Q: What does binary-encounter-Bethe (BEB) theory on G0W0 levels//ωB97X-D3(BJ) give for gaseous H2 (name: hydrogen) (remark: not checked against measurements)?
A: The electron-impact TICS at 500 eV is 0.389 Å² and the electron-impact TICS at 1000 eV is 0.232 Å².